According to WC, Cuᵢ⁰ in HfGeZrTiO₈ (C2) (24-atom cell) has a net spin magnetization integrated over the cell of 1 μ_B and a largest single-site spin moment (m_max) of 0.689 μ_B. According to DFT-PBEsol, Cl_{O} (site 5 of 5) in NbVO₅ (Cc) (1 in 20) has a net spin magnetization integrated over the cell of 1 μ_B. According to DFT-r2SCAN, V_{N}⁰ (next to 1 Al and 3 Sc) in ScAl₂N₃ (P6₃mc) (48-atom cell) has a net spin magnetization integrated over the cell of 1 μ_B and a largest single-site spin moment (m_max) of 0.079 μ_B. According to WC, Mg_{In} in In₂GaAlO₆ (P6̄m2) (16.7% Mg) (remark: doubtful: a missing or small moment may come from starting with too little spin, or none) has a net spin magnetization integrated over the cell of 0.000 μ_B and a largest single-site spin moment (m_max) of 0.000 μ_B. According to DFT-PBE, Oᵢ⁰ in Cu₂GaAlO₄ (P2/m) (32-atom cell) has a net spin magnetization integrated over the cell of 2 μ_B and a largest single-site spin moment (m_max) of 0.420 μ_B. At the DFT-PBEsol level, Geᵢ⁰ in β-Ge₃N₄ (42-atom cell) (remark: doubtful: the moment doesn't fit the electron count, so bands are partly filled on this k-mesh) shows a net spin magnetization integrated over the cell of 0.778 μ_B and a largest single-site spin moment (m_max) of 0.252 μ_B. At the DFT-PBE level, P_{O} (site 8 of 8) in ordered Hf₀.₇₅Zr₀.₂₅O₂ (P1) (1 in 16) shows a net spin magnetization integrated over the cell of 1 μ_B and a largest single-site spin moment (m_max) of 0.357 μ_B. According to r2SCAN+D3(BJ), P_{Se} in ordered AlTe₀.₅Se₀.₅ (P6₃mc) (1 in 8) (remark: doubtful: the moment doesn't fit the electron count, so bands are partly filled on this k-mesh) has a net spin magnetization integrated over the cell of 0.558 μ_B and a largest single-site spin moment (m_max) of 0.078 μ_B.